Q: What does HSE06+D3(BJ) give for I substituting for Te in V2Te (P4/nmm) (1 in 8)?
A: The average DOS within approximately ±0.4 eV of the Fermi level is 0.556 states/eV per atom.

Q: What does HSE06 give for Zr substituting for Nb in A15 Nb3Sn (Pm-3n) (1 in 24) (remark: doubtful: the cells may differ in a second way, such as a distortion that only some of them made, so their differences needn't come from the stated change)?
A: The average DOS within approximately ±0.4 eV of the Fermi level is 0.877 states/eV per atom.

Task: estimate the SOGGA result for Ta3AsP2 (P-6m2, No. 187).
Answer: average DOS within approximately ±0.4 eV of the Fermi level 0.179 states/eV per atom

Task: estimate the HISS result for YScGa (P4/nmm).
Answer: average DOS within approximately ±0.4 eV of the Fermi level 0.723 states/eV per atom